complex formation equilibrium [Co(H₂O)₆]³⁺ + C₂H₈N₂ ⇄ [Co(C₂H₈N₂)(H₂O)₄]³⁺ + 2 H₂O in aqueous medium, ligand, in any protonation state: ethylenediamine | ωB97M-V/SMD//B3LYP-D4 with 12 explicit outer waters (remark: this method missed its lab check; the method's mean absolute error on like measurements is 1.8 log units; a structure keeps a stray imaginary mode) | log10 of the complex formation constant at 25 °C: 21.7 | standard Gibbs free energy of reaction at 25 °C: -124.0 kJ/mol
TaP in I4₁md, unsupported Ø 0.41 nm nanowire with [110] axial orientation, made, 4 atoms per repeat, as Ta2P2 | RPBE on rescaled r2SCAN geometries | maximum magnetic moment per atomic site: 0.67 Bohr magnetons | lowest site magnetic moment (largest moment taken as positive): -0.66 Bohr magnetons | net total of the atom-resolved magnetic moments (4-atom cell): 0.01 Bohr magnetons
F adsorbed on clean Si(100)-p(2×2) with tilted dimers, 3.4 atoms/nm², removal of one surface atom as SiF(g), 1.18 nm² cell | rev-vdW-DF2//r2SCAN+rVV10 (remark: not checked against measurements; an upper bound) | removal energy of the most easily removed site found, with surface species providing any ligands: 5.58 eV
the gas-phase dissociative electron attachment e⁻ + C2F2 → C2F⁻ + F, parent molecule: difluoroacetylene | PBE0-D3(BJ)//ωB97X-D3(BJ) (remark: not checked against measurements) | 0 K thermochemical threshold energy: 2.33 eV
isolated Mn⁰–Ag⁰ atom pair, lowest electronic state found, head-on collision, by centre-of-mass energy | scalar-relativistic CCSD(T) (remark: not checked against measurements) | internuclear separation at closest approach for E = 1 eV: 1.991 angstrom | internuclear separation at closest approach for E = 3 eV: 1.842 angstrom | internuclear separation at closest approach for E = 10 eV: 1.606 angstrom | internuclear separation at closest approach for E = 30 eV: 1.353 angstrom | internuclear separation at closest approach for E = 100 eV: 1.058 angstrom | internuclear separation at closest approach for E = 300 eV: 0.820 angstrom
a-InGaZnO₄ model prepared by cooling at 270 K/ps, O atom (neighbours Zn at 1.98 Å (which has 4 O), Zn at 1.99 Å (5 O), In at 2.04 Å (4 O), Zn at 2.18 Å (4 O); 3.21 Å from the defect) at an O vacancy (charge +2; the missing O was bonded to 2 In and 1 Ga; nearest metals Ga at 1.9 Å, In at 2.4 Å, In at 2.6 Å, Ga at 3.5 Å and Ga at 3.5 Å) | r2SCAN ΔSCF (remark: not checked against measurements; a learned potential made the glass; without the cell's charged background, about 0.2 eV higher per unit of positive charge) | O 1s core-level shift (CLS) from the mean O binding energy in the pristine film: 0.11 eV
HfZrO4 in Pc, Si on Hf's site next to interstitial O, polar orthorhombic phase, Hf and Zr in alternate (001) planes, charge 0, atom: Si with 6 O at 1.74 to 1.89 Å, part of the defect | r2SCAN ΔSCF (remark: such values missed their lab check; the frozen core may make Si's shifts 10 to 20% too large) | ΔE_B(Si 2p) relative to Si_Hf (q = 0): -0.15 eV | Si 2p BE shift due to initial-state effects, relative to the Si-on-Hf defect at q = 0: 0.18 eV | final-state relaxation contribution to the Si 2p BE shift (reference: Si on the Hf sublattice at charge 0): -0.33 eV
initially clean Al(111) after adsorption of 4.8 S atoms per nm², 0.83 nm² cell | r2SCAN+rVV10 (remark: from a provisional projection) | back-bond strength as mean ICOHP before modification, Al–Al bonds that stay intact at surface Al bonding to 1 added S: -1.97 eV | ICOHP_avg,after of retained Al–Al back bonds for surface Al coordinated by 1 added S: -1.77 eV
Ru in P6₃/mmc, (10-10) facet, unreconstructed, terrace ending in a close pair of planes | RPBE on rescaled PBEsol geometries (remark: not checked against measurements) | surface energy: 2.7 J/m²
H-terminated Ge(111), reaction BCl3(g) + H* → BCl2* + HCl(g) (exchange with a surface group; the two bonds swap partners) at a surface Ge atom, 1.25 nm² cell | HSE06-D3(BJ)//r2SCAN+rVV10 (remark: not checked against measurements) | surface reaction barrier from the adsorbed reactant, E_act: 1.39 eV | relative energy of the transition state (zero = separated reactants): 1.04 eV | barrier for the back reaction of the adsorbed products: 0.85 eV | overall energy barrier including desorption (largest rise from any state to a later one): 1.39 eV
Ir in Fm-3m, ledge along [011] on the (100)-oriented surface, unreconstructed, one layer high | LDA on rescaled PBEsol geometries (remark: not checked against measurements; not converged with the slab's thickness or the k-mesh; fitted to a few narrow terraces) | step-step repulsion strength A (energy per length A/w² at step spacing w): 352 meV Å
gaseous TiCp2Cl, name: chlorobis(cyclopentadienyl)titanium | binary-encounter-Bethe (BEB) theory on Hartree-Fock orbitals with an ωB97M-V threshold (remark: not checked against measurements; Hartree-Fock's electronic state may differ from DFT's) | maximum total electron-impact ionization cross section: 28.0 Å² | electron energy at the peak of the ionisation cross section: 73 eV